{"compound": "PtZnAg2", "space_group": "P-6m2", "method": "DFT (r2SCAN)", "in-plane ρ_0 × λ (⊥ c) [10⁻¹⁶ Ω m²]": 7.666, "ρλ along the c-axis [10⁻¹⁶ Ω m²]": 17.59}
{"compound": "Ag2 Au1 Sr1", "space_group": "R3m", "method": "r²SCAN+SOC", "atomic volume [Å^3/atom]": 24.6}
{"compound": "Ge1 Mn1 Rh1 Ti1", "space_group": "F-43m", "method": "DFT (PBEsol)", "enthalpy of formation [eV/atom]": -0.62}
{"compound": "Be2 Hg2 S5 Zn1", "space_group": "I-4m2", "system": "-3.6% uniaxial strain along [110]", "method": "DFT (r2SCAN)", "remark": "without LO-TO splitting", "highest phonon wavenumber at q = 0 (without LO–TO splitting) [cm^-1]": 580}